Simulation summary

Compound; Symmetry; System; Functional; Remark; Result
aqueous conversion of [Hg(C3H4N2)2(H2O)2]²⁺ (distorted seesaw, singlet, ligand bound by 2 ring N, protonated at ring N ×2) to [Hg(C3H4N2)2(H2O)]²⁺ (T-shaped, singlet, ligand bound by 2 ring N, protonated at ring N ×2); -; "balanced by liquid water; ligand, in any protonation state: pyrazole"; LC-ωPBE-D3(BJ)/SMD//B3LYP-D4 with no outer waters; not checked against measurements; standard Gibbs energy change at 25 °C -0.9 kJ/mol
monoclinic (P21/c) ZrO2 with Eu on 12.5% of the cation sites and compensating vacancies on 3.12% of the O sites; -; stress-free, one quasi-random Zr28Eu4O62 cell; r²SCAN; "not checked against measurements; a more distorted form of the stress-free polar phase is lower"; energy relative to the polar Pca21 phase -35.9 meV per formula unit
Mo; Im-3m, no. 229; (100) cleavage through a layer of substitutional W on Mo sites, Γ_W = 2.52 nm⁻² (1 per 4 primitive 2D cells), cell charge q = 0, cleaved between atomic planes spaced by 1.58 Å; r2SCAN+rVV10 on r2SCAN geometries; "not checked against measurements; r2SCAN probably overstates the clean faces' magnetism"; "change in the rigid work of separation per W atom (from the pure crystal's) 0.55 eV; peak traction (in rigid separation, estimated at r2SCAN's peak opening) 46.0 GPa; relative change in the peak traction (from the pure crystal's, estimated at r2SCAN's peak opening) 3.1 %"
amorphous indium gallium zinc oxide with an atomic ratio of In:Ga:Zn = 2:3:1; -; "O atom (bonded to 1 In and 2 Ga; 1.73 Å from the defect) at an O vacancy holding two H (charge +2; as one H on metal and a hydroxyl; the missing O was bonded to 1 In and 2 Ga; nearest metals Ga at 1.8 Å, In at 2.2 Å, Ga at 2.5 Å, Ga at 3.4 Å and Ga at 3.8 Å)"; HSE06 on r2SCAN geometries; "such values missed their lab check; a learned potential made the glass"; quadrupole coupling C_Q of ¹⁷O -3.50 MHz
the aqueous cleavage of the Si-Si bond of Si(OH)3-SiH2F (a cluster model of silicon) by F⁻; -; 3 further explicit waters, etchant at 1 mol/L, associative path; PBE0-D3(BJ)/SMD//B3LYP-D4; this method missed its lab check; "Gibbs energy barrier at 25 °C (largest rise from the reactants or any minimum reached first) 51.8 kJ/mol; log10 of the Eyring rate per bond in s⁻¹ (25 °C, 1 mol/L of etchant) 3.7"
solid B3S3Br3 (SMILES BrB1SB(Br)SB(Br)S1); -; molecular crystal, space group P21/c, 4 formula units per primitive cell; PBE0-D4//rev-vdW-DF2; "the same calculation in rev-vdW-DF2 missed its lab check on differences between like compounds; melting and decomposition are ignored"; "log10 of the vapor pressure in Pa (25 °C) -2.3; log10 of the vapor pressure in Pa (50 °C) -0.9; log10 of the vapor pressure in Pa (100 °C) 1.2; log10 of the vapor pressure in Pa (150 °C) 2.7; sublimation temperature at a vapor pressure of 1 Torr 402 K"
Cl substituting for Si at the coincidence interface of B20 CoSi(001) with two sheets of graphene; -; Si-site substitution (most compressed site), one solute atom every 0.77 nm², 4:15 lattice match of surface cells, rotated 15°, graphene under 0.8% and -3% strain; r2SCAN+rVV10; "not checked against measurements; an idealized interface, with no sites tried inside the graphene; r2SCAN probably overstates its magnetism; may not be fully relaxed; the host has moments that may be an artifact; the interface was relaxed in a higher electronic state"; segregation energy from a substitutional site in bulk CoSi (negative if bound) -0.20 eV
bilayer of GaSe-type In2SSe (S-In-In-Se from the bottom) sliding from AbbA BaaB to AbbA CbbC stacking; -; sites labeled bottom to top, uppercase for anions and lowercase for cations; optB86b-vdW; "not checked against measurements; sensitive to the choice of valence shells"; "interlayer binding energy (in AbbA CbbC stacking) 19.01 meV/Å²; sliding barrier (out of AbbA CbbC stacking) 21.83 meV per unit cell; sliding barrier per area (out of AbbA CbbC stacking) 1.620 meV/Å²; sliding barrier (out of AbbA BaaB stacking) 16.37 meV per unit cell; peak interlayer shear stress (out of AbbA CbbC stacking) 361 MPa"
SiClI3* on tetragonal MoSi2(110) (Mo/Si termination); -; -; RPBE//rev-vdW-DF2; the same calculation in rev-vdW-DF2 missed its lab check; "adsorption energy (negative if bound) -1.43 eV; formation energy (against HCl(g), SiH4(g), HI(g) and H2(g)) -3.83 eV"
Al2O3 film on the Al0.25Ga0.75N(0001) substrate; -; "N atom (bonded to 2 Al at 1.89 to 1.90 Å and 2 Ga at 1.96 to 1.97 Å; 3.2 Å from the defect's centre; 4.1 Å into the Al0.25Ga0.75N from the interface at the Ga face (0001) of Al0.25Ga0.75N) at an N vacancy (charge 0; spin moment 1 μB; 4.0 Å into the Al0.25Ga0.75N from the interface at the Ga face (0001) of Al0.25Ga0.75N) in a stack"; r2SCAN ΔSCF on HSE06 geometries; "atoms' shifts narrowly missed their lab check; one small model of the interface; the glass has partly ordered; the mean of any spin-split line"; core-level N 1s binding-energy shift (relative to the mean line inside the Al0.25Ga0.75N without the defect) -0.30 eV
Al3Nb; I4/mmm, no. 139; point defect Sb_Nb; RPBE on r2SCAN geometries; not checked against measurements; solution energy (against bulk Sb and bulk Nb) 4.85 eV
amorphous In-Zn oxide (In:Zn = 5:1); -; "O atom (bonded to 3 In; 3.33 Å from the defect) at interstitial H (charge -1; as a hydroxyl; nearest metals Zn at 2.3 Å, Zn at 2.6 Å, In at 2.7 Å, In at 2.7 Å and In at 3.0 Å)"; HSE06 on r2SCAN geometries; "such values missed their lab check; a learned potential made the glass; it may ionize in a larger cell; metals trap two of the electrons, and in HSE06 such forms are almost never as stable as charge +1; includes a lasting rearrangement of the glass"; quadrupole coupling C_Q of ¹⁷O 3.75 MHz
C; Fd-3m; Fe on C's site, charge -1, spin 1/2, about C3v symmetry, nucleus: C with 3 C at 1.49 Å and 1 Fe at 1.75 Å, 1.75 Å from the atom with the most spin; DD-PBE0 on HSE06 geometries; -; "isotropic ¹³C hyperfine coupling a -4.79 MHz; axial ¹³C hyperfine coupling b (A∥ = a + 2b) 18.0 MHz; net spin on the atom (in its Voronoi cell) 0.133 electrons"
a-Al2O3/bixbyite In2O3(001); -; "O atom (bonded to 1 H at 0.98 Å and 2 Al at 1.84 to 1.90 Å; bonded to the added H; 1.7 Å into the amorphous Al2O3 from the interface) at W on In's site with added H (charge +3; spin moment 1 μB; at the interface) in a stack"; HSE; "one small model of the interface; includes a wider rearrangement of the stack"; intrinsic-atomic-orbital (IAO) charge of O (ground state) -0.77 e
the aqueous cleavage of the Ge-O bond of Ge(OGeH3)2(OH)-OGeH3 (a cluster model of GeO2) by HF; -; 3 further explicit waters, etchant at 1 mol/L, associative path; r2SCAN-D4/SMD//B3LYP-D4; this method missed its lab check; "Gibbs energy of the third transition state relative to the separated reactants (Ge-O breaks, 25 °C) 27.7 kJ/mol; Gibbs energy of the product complex relative to the separated reactants (25 °C) 19.7 kJ/mol"
hexagonal La2O3; -; Y_La–Ge_La complex, charge 0, spin 1/2, about Cs symmetry, nucleus: La with 7 O at 2.34 to 2.70 Å, 3.45 Å from the atom with the most spin, mean of 2 alike; r2SCAN on HSE06 geometries; this charge is never the stable one; net spin on the atom (in its Voronoi cell) 0.006 electrons
α-Ga2O3 (R-3c) with H on 2.08% of the O sites (1.3×10²¹ cm⁻³); -; periodic array of neutral dopants, at the undoped r2SCAN lattice, no spin-orbit coupling; TASK on r2SCAN geometries; not checked against measurements; "shift of the valence band edge on doping (aligned at the host's cores) -0.039 eV; spectral weight kept by the valence band edge 93 %; share of the valence band edge on H 0.1 %; shift of the conduction band edge on doping (aligned at the host's cores) 0.104 eV; spectral weight kept by the conduction band edge 95 %; share of the conduction band edge on H 1.1 %"
AlTa2C; P63/mmc, no. 194; Mo diffusion via vacancies, replacing aluminum, with an aluminum-site vacancy as its partner; PBEsol on r2SCAN geometries; "the same calculation in r2SCAN missed its lab check; diffusion in real samples may be far faster"; activation energy of diffusion with equilibrium vacancies (against bulk Al) 4.33 eV
Si0.5Ge0.5(100)-(2×1), with one H on each dimer atom; -; recoil ejection of Si from the surface, kick along the outward normal to the Si atom, which has 3 Si-Ge and 1 Si-Si bonds to the surface and lies 2.69 Å below the highest atom, 1.22 nm² cell at 0 K, one trajectory after a recoil of 11.6 eV; r2SCAN molecular dynamics; -; "magnetic moment within the Si's atomic spheres (at 6.16 fs) 0.00 μB; magnetic moment within the Si's atomic spheres (at 13.05 fs) 0.00 μB; magnetic moment within the Si's atomic spheres (at 19.52 fs) 0.00 μB; magnetic moment within the Si's atomic spheres (at 27.62 fs) 0.01 μB; magnetic moment within the Si's atomic spheres (at 36.2 fs) 0.02 μB; magnetic moment within the Si's atomic spheres (at 45.46 fs) 0.02 μB"
ordered Hf0.5Zr0.5O2; Pc, no. 7; Ta_Hf–La_Zr complex, polar orthorhombic phase, Hf and Zr in alternate (001) planes, charge +1, spin 1/2, about C1 symmetry, nucleus: La with 8 O at 2.29 to 2.88 Å, part of the defect, 2.32 Å from the atom with the most spin; PBEsol on HSE06 geometries; a lower, rearranged state exists; net spin on the atom (in its Voronoi cell) 0.035 electrons
the reaction CH3OH* → CH2OH* + H* on Ir(111) precovered with 1.9 (EtCp) per nm²; -; 1.61 nm² cell; harmonic transition-state theory on optB88-vdW//rev-vdW-DF2; "the same calculation in rev-vdW-DF2 missed its lab check on clean surfaces' barriers; any barrier to entering the layer is left out"; log10 of the reaction probability per collision from the gas (300 °C, if the layer doesn't block it) -4.2
AlAs; F-43m; in compression along [110], other stresses relaxed; r²SCAN; -; Young's modulus (at small strain) 118 GPa
β-Ga2O3; -; point defect Pb_Ga, charge -1, on the Ga site with 6 O at 1.94 to 2.07 Å, atom: Ga with 6 O at 1.90 to 2.05 Å, 3.1 Å from the defect; r2SCAN ΔSCF; such values missed their lab check, which had only other elements; "core-level Ga 2p binding-energy shift (relative to the same site in the perfect crystal) -0.48 eV; core-level Ga 2p binding-energy shift (relative to the mean over Ga's sites in the perfect crystal) -0.52 eV; initial-state part of the Ga 2p shift (relative to the same site in the perfect crystal) -0.44 eV; final-state (screening) part of the Ga 2p shift (relative to the same site in the perfect crystal) -0.04 eV"
3C-SiC; F-43m, no. 216; vanadium substituting for Si, total magnetic moment 1 μB for q = 0 and 2 μB for q = -1; DD-r2SCAN; such values missed their lab check; "relaxation energy (charge 0, from the geometry of charge -1) 0.37 eV; Huang Rhys factor (charge 0, from the geometry of charge -1) 4.2; effective phonon energy (charge 0, along the 0/-1 configuration coordinate) 81 meV; relaxation energy (charge -1, from the geometry of charge 0) 0.37 eV; Huang Rhys factor (charge -1, from the geometry of charge 0) 4.3; effective phonon energy (charge -1, along the 0/-1 configuration coordinate) 80 meV"